DFT results

Calculations on an interstitial Co atom (Co_i) in Si2CN4 in Aea2 (with the pure elements as reservoirs) with rev-vdW-DF2 with HSE06 band edges (remark: a lower state may be missing; not checked against measurements) yield an E_form (E_F at midgap) of 2.64 eV and a preferred defect charge q with the electron chemical potential at mid-gap of 0.00 e.
With r2SCAN+rVV10 on r2SCAN geometries, we obtain for Mo interstitial in a-Zn2SiO4 (charge +3, mean over cells) (remark: not checked against measurements; a learned potential made the glass) a diffusion barrier for 10 Å of travel starting at the global-minimum site of 3.22 eV.
Calculations on randomly placed Al vacancies in Al2Sc in Fd-3m (5.9 per 100 lattice sites, or 9% of the Al sites) with DFT (PBEsol) yield a DOS at E_F of 0.78 states/(eV atom).
With PBEsol ΔSCF on HSE06 geometries, we obtain for a Si atom (bonded to 1 F at 1.61 Å, 2 Si at 2.37 to 2.44 Å and 1 Ge at 2.41 Å; bonded to the added F; 0.5 Å into the Si0.5Ge0.5 from the Si0.5Ge0.5/SiO2 interface at the channel's upper face) at a Si dangling bond (backed by two Si and one Ge) with added F (charge 0; 0.2 Å into the amorphous SiO2 from the Si0.5Ge0.5/SiO2 interface at the channel's upper face) in a stack of HfO2/SiO2/Si0.5Ge0.5(001) (channel strained to Si) (remark: atoms' shifts narrowly missed their lab check; one small model of the interface; the alloy is an ordered stand-in; the frozen core made Si's shifts 12% too large in test molecules) a Si 2p binding energy shift referenced to the average in the interior of defect-free Si0.5Ge0.5 of 1.03 eV, an initial-state contribution to the Si 2p core-level shift relative to the mean line position inside defect-free Si0.5Ge0.5 of 0.69 eV and a core-hole relaxation part of the Si 2p chemical shift with respect to the mean line inside the defect-free Si0.5Ge0.5 of 0.34 eV.
With r2SCAN with semicore states, we obtain for an O atom (bonded to 2 In and 2 Zn at 1.97 to 2.29 Å) in amorphous indium gallium zinc oxide with an atomic ratio of In:Ga:Zn = 4:1:1 (defect-free, quenched sample 5) (remark: such values missed their lab check; a learned potential made the glass; the sign means little, as η is near 1) a ¹⁷O quadrupolar coupling constant C_Q of 1.86 MHz.
With DFT (PBEsol), we obtain for polar orthorhombic (Pca21) ZrO2 with Ca on 3.12% of the cation sites and W on 3.12% of the cation sites (stress-free, one quasi-random Zr30CaWO64 cell, uniform polarization reversal with oxygen crossing the cation planes, through Pbcm) (remark: not checked against measurements) an energy barrier for polarization reversal of 133.6 meV per formula unit, a reaction energy of polarization switching, E_final − E_initial, without dopant rearrangement of 0.1 meV per formula unit and a P_sp (half the switching charge along c) of 67.1 μC/cm2.
Calculations on the etch step (*O)SiF3 + HCl(g) → *OH + SiClF3(g) (HCl breaking the last Si-O back bond; once the site has reacted with 2 HF; the site also has a dative bond to *NH2) on a-Si2N2O (1.7 NH2 nm⁻², 3.4 OH nm⁻², 3.4 NH nm⁻²) (at the Si that starts bonded to F at 1.64, F at 1.64, F at 1.67, N at 1.75 and O at 1.77 Å, whose 1.77 Å bond breaks, 1.18 nm² cell) with rev-vdW-DF2//r2SCAN+rVV10 (remark: not checked against measurements; one patch of a glass that a learned potential made; one site of one small amorphous model; the reference surface relaxed to a lower form; the surface is metastable, as it has a lower form) yield a ΔE_r for the most favorable site identified (isolated reactants → isolated products) of 0.09 eV.
With r2SCAN meta-GGA, we obtain for S trapped at a vacancy of O in RuO2 in P4_2/mnm (S next to 3 Ru and 1 O, including the vacancy's formation, S taken from S2 gas, removed O referred to the pure element) (remark: not checked against measurements; run without spin, though r2SCAN would give the crystal moments) a heat of solution without zero-point correction of 2.34 eV and a ZPE-corrected solution energy of 2.40 eV.
With rev-vdW-DF2//r2SCAN+rVV10, we obtain for the ligand transfer F* + SiBr4 → Br* + SiFBr3, which hands Br to a top Zr atom (originally bonded to 5 F and 3 O) on fluorinated monoclinic ZrO2(-111) surface at a F coverage of 18.0 nm⁻² (1.33 nm² cell) (remark: not checked against measurements; the product has a lower form; the starting site has a lower form; the surface is metastable, as it has a lower form) a reaction energy from the separated reactants to the separated products of 0.70 eV and a desorption energy of the gaseous reaction product of 0.64 eV.
Calculations on an O atom (neighbours Ga at 1.91 Å (which has 3 O), In at 2.09 Å (6 O), In at 2.10 Å (6 O); 3.18 Å from the defect) at an O vacancy (charge 0; the missing O was bonded to 1 In and 2 Ga; nearest metals Ga at 1.5 Å, Ga at 1.8 Å, In at 2.9 Å, In at 2.9 Å and Zn at 3.2 Å) in amorphous indium gallium zinc oxide with an atomic ratio of In:Ga:Zn = 1:2:1 with r2SCAN meta-GGA (remark: such values missed their lab check; a learned potential made the glass) yield a ¹⁷O quadrupolar coupling constant C_Q of 3.38 MHz and a quadrupolar asymmetry of 0.10.
With harmonic transition-state theory on RPBE//rev-vdW-DF2, we obtain for the reaction Mo((CH3)3CN)2(N(CH3)2)2* + H* → Mo((CH3)3CN)2(N(CH3)2)* + HN(CH3)2* on Si-terminated tetragonal MoSi2(112) precovered with 4.8 H per nm² (1.65 nm² cell) (remark: the surface itself rearranges; may be too fast, as any rise to the separated fragments isn't counted) a log10 of the forward rate constant in site⁻¹ s⁻¹ at 200 °C and unit coverages of 4.8, a log10 of the forward rate constant in site⁻¹ s⁻¹ at 300 °C and unit coverages of 6.4 and a log10 of the forward rate constant in site⁻¹ s⁻¹ at 400 °C and unit coverages of 7.6.
Calculations on the reaction RhF6* → RhF5* + F* on Si-terminated MnP-type RhSi(011) (axes b < a < c) precovered with 10.1 F per nm² (1.58 nm² cell) with harmonic transition-state theory on rev-vdW-DF2 (remark: this method missed its lab check on clean surfaces' barriers; the surface itself rearranges; it may split as it lands; the layer has a lower arrangement that the search missed; the saddle has no imaginary mode on a rigid slab; a structure isn't fully relaxed; the layer rearranges into a higher form than its reference, and a lower one may exist; may include a further rebuilding of the surface; may be too fast, as any rise to the separated fragments isn't counted) yield a log10 of the forward rate constant in s⁻¹ at 200 °C of 9.8, a log10 of the forward rate constant in s⁻¹ at 300 °C of 10.4 and a log10 of the forward rate constant in s⁻¹ at 400 °C of 10.9.
Calculations on a vacancy–F defect pair (V_O–F_O) in cubic Y2O3 in Ia-3 (in the lowest form on its migration path) with DFT (PBEsol) (remark: the pair may not be bound; a rival form or path lies close; not checked against measurements) yield a lowest principal value of the defect elastic dipole, q = +3, Fermi energy at the valence-band maximum (expansion positive) of 2.3 eV, an elastic dipole tensor, middle principal component, q = +3, E_F at VBM, positive if the defect expands the lattice of 5.7 eV and a maximum eigenvalue of the elastic dipole tensor P_ij for q = +3 and E_F = E_VBM (positive = expansive) of 7.0 eV.
Calculations on the band of the Si-O stretch of O bonded to Hf and Si (mixed with the Hf-O stretch of O bonded to Hf and Si; one mode per cell) at the reacting site after the step O-H* + HfCp2Cl2 → O-Hf(C5H5)2Cl* + HCl on α-cristobalite SiO2(101) surface with 4.9 single silanol groups per nm² (1.6 nm² cell) with r2SCAN+rVV10 (remark: such values missed their lab check in r2SCAN+rVV10; the product may have lower forms) yield a harmonic vibrational wavenumber ν̃ of 1046 cm^-1 and a harmonic wavenumber after deuteration (H → D) of 1045 cm^-1.
Calculations on a P substitutional on O (P_O) in rhombohedral YOF with DD-RSH-CAM (remark: this method missed its lab check) yield a highest stable charge q of 7 e.
Calculations on Ruddlesden-Popper Ca4Zr3O10 ((001) film at +2% biaxial strain, space group Pc, the ideal Ruddlesden-Popper cell's axes a ≤ b, single domain at 0 K and fixed strain) with DFT-LDA (remark: not checked against measurements; the Ruddlesden-Popper cell can't hold tilts that may lower it; r2SCAN+rVV10 missed a lab check of how strain shifts anatase's soft mode) yield an electric-field-induced polarisation at 1 MV/cm along the softer of the two film-normal directions of 1.92 μC/cm2 and an out-of-plane W_st at 1 MV/cm (softer field polarity) of 0.96 J/cm³.